DFT results

Crystal; System; Theory; Remark; Core-level Mo 3d5/2 binding energy (from the Fermi level, calibrated to one measured line) [eV]; Core-level Mo 3d5/2 binding-energy shift (relative to the substrate's own line) [eV]
Mo(110) with one threefold-site O atom per two top-layer Mo atoms (2×1 periodicity); "surface Mo atom (bonded to O and 10 Mo, and to N of the adsorbate; 1.0 Å below the adsorbate-free surface's top heavy atom) beside the adsorbed product of the step SiMe3(NMe2) → SiMe3* + NMe2*, coverage 0.89 × 10¹⁴ cm⁻²"; PBEsol ΔSCF on r2SCAN+rVV10 geometries; "its lab check passed, but had no case like this; the product may have lower forms"; 228.14; 0.24